Task: estimate the r2SCAN with a full core hole result for an O atom (neighbours Ga at 1.87 Å (which has 4 O), Ga at 1.90 Å (4 O), Ga at 1.92 Å (4 O); 2.81 Å from the defect) at an O vacancy (charge 0; the missing O was bonded to 3 Ga; nearest metals Ga at 1.5 Å, Ga at 1.6 Å, Ga at 2.2 Å, Ga at 3.4 Å and Ga at 3.5 Å) in Ga$_{2}$O$_{3}$ in the amorphous state (spectrum broadened by 1 eV, photon energies calibrated using the experimental ZnO peak) (remark: not checked against measurements; a learned potential made the glass).
Answer: O K-edge σ$_{abs}$ at peak 1 of 2 1.61 Mb and peak absorption cross section at the oxygen K edge (2nd peak out of 2) 0.99 Mb

Q: What does r2SCAN with half a core hole give for an O atom (neighbours Zn at 1.94 Å (which has 5 O), Zn at 2.06 Å (4 O), In at 2.08 Å (5 O), In at 2.17 Å (5 O)) in amorphous InGaZnO4 (defect-free, quenched sample 1, 1 eV broadening, energy scale calibrated to ZnO's measured peak) (remark: not checked against measurements; a learned potential made the glass)?
A: The O K-edge σ$_{abs}$ at peak 1 of 3 is 0.88 Mb, the peak absorption cross section at the oxygen K edge (2nd peak out of 3) is 0.90 Mb and the O K-edge XANES peak cross-section (peak 3 of 3) is 0.97 Mb.

Task: estimate the LAK with a full core hole on r2SCAN geometries result for an O atom (neighbours Zn at 1.94 Å (which has 4 O), Zn at 1.97 Å (4 O), In at 2.13 Å (6 O); 2.43 Å from the defect) at an O vacancy (charge +2; the missing O was bonded to 4 In; nearest metals In at 2.1 Å, In at 2.3 Å, In at 2.3 Å, In at 2.6 Å and Zn at 3.0 Å) in amorphous In-Zn oxide (In:Zn = 1:1) (1 eV broadening, energy scale calibrated to ZnO's measured peak) (remark: not checked against measurements; a learned potential made the glass).
Answer: O K-edge σ$_{abs}$ at peak 1 of 4 0.72 Mb, peak absorption cross section at the oxygen K edge (2nd peak out of 4) 0.68 Mb, O K-edge XANES peak cross-section (peak 3 of 4) 0.85 Mb and photoabsorption cross-section σ at O K-edge peak 4 of 4 0.41 Mb

Task: estimate the r2SCAN with a full core hole result for an O atom (neighbours Ga at 1.98 Å (which has 5 O), Zn at 1.99 Å (4 O), In at 2.08 Å (5 O), In at 2.20 Å (6 O)) in amorphous phase of In-Ga-Zn-O with 3:1:1 cation stoichiometry (quenched structure 1, no defects, broadening of 1 eV, energy axis shifted so the ZnO peak matches experiment) (remark: not checked against measurements; a learned potential made the glass).
Answer: O K-edge σ$_{abs}$ at peak 1 of 3 0.91 Mb, peak absorption cross section at the oxygen K edge (2nd peak out of 3) 0.85 Mb and O K-edge XANES peak cross-section (peak 3 of 3) 0.42 Mb

Q: What does r2SCAN with half a core hole give for an O atom (neighbours Zn at 1.93 Å (which has 4 O), In at 2.07 Å (5 O), In at 2.12 Å (5 O)) in amorphous phase of In-Ga-Zn-O with 5:1:6 cation stoichiometry (quenched structure 4, no defects, broadening of 1 eV, energy axis shifted so the ZnO peak matches experiment) (remark: not checked against measurements; a learned potential made the glass)?
A: The O K-edge σ$_{abs}$ at peak 1 of 3 is 0.88 Mb, the peak absorption cross section at the oxygen K edge (2nd peak out of 3) is 0.95 Mb and the O K-edge XANES peak cross-section (peak 3 of 3) is 0.51 Mb.

Task: estimate the r2SCAN with half a core hole result for an O atom (neighbours Zn at 1.93 Å (which has 4 O), Zn at 2.01 Å (4 O), Zn at 2.03 Å (4 O), In at 2.11 Å (5 O)) in amorphous phase of In-Ga-Zn-O with 1:1:2 cation stoichiometry (quenched structure 2, no defects, broadening of 1 eV, energy axis shifted so the ZnO peak matches experiment) (remark: not checked against measurements; a learned potential made the glass).
Answer: O K-edge σ$_{abs}$ at peak 1 of 3 1.16 Mb, peak absorption cross section at the oxygen K edge (2nd peak out of 3) 1.01 Mb and O K-edge XANES peak cross-section (peak 3 of 3) 0.52 Mb

Task: estimate the LAK with a full core hole on r2SCAN geometries result for an O atom (neighbours Ga at 1.82 Å (which has 4 O), Ga at 1.85 Å (4 O), In at 2.07 Å (5 O); 2.33 Å from the defect) at an O vacancy (charge +2; the missing O was bonded to 2 In, 1 Ga and 1 Zn; nearest metals Ga at 2.0 Å, In at 2.1 Å, In at 2.5 Å, Zn at 2.6 Å and Zn at 3.2 Å) in amorphous In-Ga-Zn oxide (In:Ga:Zn = 4:2:3) (1 eV broadening, energy scale calibrated to ZnO's measured peak) (remark: not checked against measurements; a learned potential made the glass).
Answer: maximum cross section σ$_{max}$ of the sole O K-edge absorption peak 0.92 Mb

Task: estimate the r2SCAN with a full core hole result for an O atom (neighbours Ga at 1.91 Å (which has 5 O), Zn at 1.94 Å (4 O), In at 2.07 Å (6 O)) in amorphous phase of In-Ga-Zn-O with 2:1:2 cation stoichiometry (quenched structure 1, no defects, broadening of 1 eV, energy axis shifted so the ZnO peak matches experiment) (remark: not checked against measurements; a learned potential made the glass).
Answer: O K-edge σ$_{abs}$ at peak 1 of 3 1.07 Mb, peak absorption cross section at the oxygen K edge (2nd peak out of 3) 0.64 Mb and O K-edge XANES peak cross-section (peak 3 of 3) 0.55 Mb

Task: estimate the r2SCAN with half a core hole result for an O atom (neighbours Ga at 1.96 Å (which has 5 O), In at 2.07 Å (5 O), In at 2.12 Å (6 O); 3.97 Å from the defect) at an O vacancy (charge 0; the missing O was bonded to 2 Ga and 1 Zn; nearest metals Zn at 1.6 Å, Ga at 1.6 Å, Ga at 1.6 Å, Ga at 3.1 Å and Ga at 3.3 Å) in amorphous phase of In-Ga-Zn-O with 1:2:1 cation stoichiometry (spectrum broadened by 1 eV, photon energies calibrated using the experimental ZnO peak) (remark: not checked against measurements; a learned potential made the glass).
Answer: O K-edge σ$_{abs}$ at peak 1 of 4 0.94 Mb, peak absorption cross section at the oxygen K edge (2nd peak out of 4) 0.80 Mb, O K-edge XANES peak cross-section (peak 3 of 4) 0.84 Mb and photoabsorption cross-section σ at O K-edge peak 4 of 4 0.42 Mb

Q: What does r2SCAN with a full core hole give for an O atom (neighbours Ga at 1.87 Å (which has 4 O), Ga at 1.87 Å (4 O), Ga at 1.88 Å (4 O)) in amorphous phase of In-Ga-Zn-O with 1:3:2 cation stoichiometry (quenched structure 4, no defects, broadening of 1 eV, energy axis shifted so the ZnO peak matches experiment) (remark: not checked against measurements; a learned potential made the glass)?
A: The O K-edge σ$_{abs}$ at peak 1 of 2 is 1.27 Mb and the peak absorption cross section at the oxygen K edge (2nd peak out of 2) is 1.23 Mb.

Q: What does r2SCAN with half a core hole give for an O atom (of a hydroxyl; neighbours Ga at 1.89 Å (which has 4 O), In at 2.17 Å (6 O); H at 0.994 Å; 0.99 Å from the defect) at interstitial H (charge +1; as a hydroxyl; nearest metals Ga at 2.4 Å, In at 2.5 Å, Ga at 2.7 Å, Ga at 2.8 Å and In at 3.2 Å) in amorphous phase of In-Ga-Zn-O with 2:2:1 cation stoichiometry (spectrum broadened by 1 eV, photon energies calibrated using the experimental ZnO peak) (remark: not checked against measurements; a learned potential made the glass)?
A: The O K-edge σ$_{abs}$ at peak 1 of 2 is 0.41 Mb and the peak absorption cross section at the oxygen K edge (2nd peak out of 2) is 1.56 Mb.

Q: What does r2SCAN with a full core hole give for an O atom (neighbours In at 2.11 Å (which has 5 O), In at 2.26 Å (5 O), In at 2.26 Å (5 O), In at 2.62 Å (6 O); 2.75 Å from the defect) at an O vacancy (charge 0; the missing O was bonded to 3 In; nearest metals In at 1.5 Å, In at 2.0 Å, In at 2.3 Å, In at 3.4 Å and In at 3.6 Å) in In$_{2}$O$_{3}$ in the amorphous state (spectrum broadened by 1 eV, photon energies calibrated using the experimental ZnO peak) (remark: not checked against measurements; a learned potential made the glass; it may ionize in a larger cell)?
A: The O K-edge σ$_{abs}$ at peak 1 of 4 is 0.92 Mb, the peak absorption cross section at the oxygen K edge (2nd peak out of 4) is 0.94 Mb, the O K-edge XANES peak cross-section (peak 3 of 4) is 0.74 Mb and the photoabsorption cross-section σ at O K-edge peak 4 of 4 is 0.33 Mb.

Q: What does r2SCAN with a full core hole give for an O atom (of a hydroxyl; neighbours Zn at 1.94 Å (which has 4 O), Zn at 1.97 Å (4 O), Zn at 2.09 Å (4 O); H at 1.015 Å; 1.02 Å from the defect) at interstitial H (charge +1; as a hydroxyl; nearest metals Zn at 2.4 Å, Zn at 2.5 Å, Zn at 2.5 Å, Zn at 2.5 Å and In at 2.6 Å) in amorphous In-Zn oxide (In:Zn = 1:3) (1 eV broadening, energy scale calibrated to ZnO's measured peak) (remark: not checked against measurements; a learned potential made the glass)?
A: The O K-edge σ$_{abs}$ at peak 1 of 3 is 1.29 Mb, the peak absorption cross section at the oxygen K edge (2nd peak out of 3) is 0.91 Mb and the O K-edge XANES peak cross-section (peak 3 of 3) is 0.51 Mb.

Task: estimate the r2SCAN with half a core hole result for an O atom (neighbours Ga at 1.88 Å (which has 4 O), In at 2.09 Å (5 O), In at 2.18 Å (5 O), In at 2.58 Å (6 O); 2.48 Å from the defect) at an O vacancy (charge +2; the missing O was bonded to 3 In; nearest metals In at 2.3 Å, In at 2.3 Å, In at 2.5 Å, In at 3.1 Å and In at 3.2 Å) in amorphous In-Ga-Zn oxide (In:Ga:Zn = 10:1:1) (1 eV broadening, energy scale calibrated to ZnO's measured peak) (remark: not checked against measurements; a learned potential made the glass).
Answer: O K-edge σ$_{abs}$ at peak 1 of 3 0.87 Mb, peak absorption cross section at the oxygen K edge (2nd peak out of 3) 1.08 Mb and O K-edge XANES peak cross-section (peak 3 of 3) 0.43 Mb

Task: estimate the r2SCAN with half a core hole result for an O atom (of a hydroxyl; neighbours In at 2.17 Å (which has 5 O), In at 2.29 Å (6 O), In at 2.37 Å (6 O); H at 0.986 Å; 0.99 Å from the defect) at interstitial H (charge +1; as a hydroxyl; nearest metals In at 2.5 Å, Ga at 2.7 Å, In at 2.7 Å, In at 2.8 Å and In at 3.1 Å) in amorphous In-Ga-Zn oxide (In:Ga:Zn = 2:1:1) (1 eV broadening, energy scale calibrated to ZnO's measured peak) (remark: not checked against measurements; a learned potential made the glass).
Answer: O K-edge σ$_{abs}$ at peak 1 of 3 0.76 Mb, peak absorption cross section at the oxygen K edge (2nd peak out of 3) 1.23 Mb and O K-edge XANES peak cross-section (peak 3 of 3) 0.44 Mb

Q: What does r2SCAN with half a core hole give for an O atom (neighbours Ga at 2.02 Å (which has 6 O), In at 2.17 Å (6 O), In at 2.19 Å (6 O), In at 2.22 Å (6 O)) in amorphous In-Ga-Zn oxide (In:Ga:Zn = 3:1:2) (defect-free, quenched sample 3, 1 eV broadening, energy scale calibrated to ZnO's measured peak) (remark: not checked against measurements; a learned potential made the glass)?
A: The O K-edge σ$_{abs}$ at peak 1 of 2 is 0.76 Mb and the peak absorption cross section at the oxygen K edge (2nd peak out of 2) is 1.35 Mb.

Q: What does r2SCAN with a full core hole give for an O atom (neighbours Zn at 1.93 Å (which has 4 O), Zn at 1.94 Å (4 O), Zn at 1.97 Å (4 O), Zn at 2.08 Å (5 O)) in amorphous phase of In-Ga-Zn-O with 1:1:4 cation stoichiometry (quenched structure 1, no defects, broadening of 1 eV, energy axis shifted so the ZnO peak matches experiment) (remark: not checked against measurements; a learned potential made the glass)?
A: The O K-edge σ$_{abs}$ at peak 1 of 4 is 0.94 Mb, the peak absorption cross section at the oxygen K edge (2nd peak out of 4) is 0.96 Mb, the O K-edge XANES peak cross-section (peak 3 of 4) is 0.48 Mb and the photoabsorption cross-section σ at O K-edge peak 4 of 4 is 0.45 Mb.

Q: What does r2SCAN with a full core hole give for an O atom (neighbours Ga at 1.95 Å (which has 4 O), In at 2.10 Å (6 O), In at 2.12 Å (6 O); 3.27 Å from the defect) at an O vacancy (charge 0; the missing O was bonded to 1 Ga and 2 Zn; nearest metals Ga at 1.6 Å, Zn at 1.7 Å, Zn at 1.7 Å, Zn at 3.0 Å and Zn at 3.2 Å) in amorphous phase of In-Ga-Zn-O with 5:1:3 cation stoichiometry (spectrum broadened by 1 eV, photon energies calibrated using the experimental ZnO peak) (remark: not checked against measurements; a learned potential made the glass)?
A: The O K-edge σ$_{abs}$ at peak 1 of 3 is 0.98 Mb, the peak absorption cross section at the oxygen K edge (2nd peak out of 3) is 0.91 Mb and the O K-edge XANES peak cross-section (peak 3 of 3) is 0.48 Mb.

Q: What does r2SCAN with half a core hole give for an O atom (neighbours Zn at 1.86 Å (which has 4 O), Zn at 1.90 Å (4 O), Zn at 1.92 Å (4 O)) in amorphous phase of In-Ga-Zn-O with 1:3:6 cation stoichiometry (quenched structure 1, no defects, broadening of 1 eV, energy axis shifted so the ZnO peak matches experiment) (remark: not checked against measurements; a learned potential made the glass)?
A: The O K-edge σ$_{abs}$ at peak 1 of 2 is 1.04 Mb and the peak absorption cross section at the oxygen K edge (2nd peak out of 2) is 0.61 Mb.